A sheet of Bi4Sb4Se7STe4 was studied in r2SCAN (remark: doubtful), where its EA equals 4.68 eV.
Within LAK, a neutral Cu interstitial (Cu_i) in MgPbSeTe (R3m) (28-atom host supercell, chemical potentials taken from the elemental phases) (remark: doubtful: it includes the strain energy of another functional's geometry) is found to have a formation energy E_f of 1.61 eV.
A neutral H interstitial (H_i) in tin carbide (P63mc) (32-atom supercell) was studied in mBJ (remark: doubtful), where its net magnetic moment of the simulation cell (spin only) equals 0.000 Bohr magnetons and its maximum spin magnetic moment on a single atom equals 0.000 Bohr magnetons.
Within PBEsol, HfPt2Se5Te (Cm) is found to have a cell volume per atom of 23.2 A^3/atom.
A sheet of manganese phosphorus triselenide (C2/m) (1L) was studied in LDA (remark: not the ground state), where its DOS within ~0.2 eV of E_F equals 0.233 states/eV per atom, its electron spin polarization in an energy window around E_F equals 22.37 % and its maximum spin magnetic moment on a single atom equals 4.466 Bohr magnetons.
Mg2HfZrO6 (R3) was studied in PBE, where its electron band mass equals 2.26 m_e.
the BaNa2S2 (11-20) surface (P-3m1) (t_film = 13.6 Å) was studied in PBE, where its ionization potential (IP) equals 4.37 eV.
Within PBEsol, the HfTaNbC3 (11-20) surface (P3m1) (t_film = 6.4 Å) is found to have a specific surface energy of 3.65 J/m2.
Within PBEsol, Si incorporated on the Ga sublattice (SiGa) (site 1 of 2) in InGa2Al3As6 (Pm) (1 out of 4) is found to have a computed widest DOS gap near the Fermi level E_F of 0.375 eV and a computed gap between the highest occupied and lowest unoccupied levels of 0.000 eV.
Hf2Ti3CN4 (R-3m) was studied in PBEsol, where its DOS within ~0.4 eV of E_F equals 0.350 states/eV per atom.
The (110) surface of CuTlSe2 (I-42d) (4.1 Å film) was studied in PBEsol, where its EA equals 4.62 eV.
Within PBEsol+D3, the (100) surface of InGa2Sb3 (I-4m2) (6.6 Å film) (remark: doubtful: it includes the strain energy of another functional's geometry) is found to have a specific surface energy of 0.70 J/m2.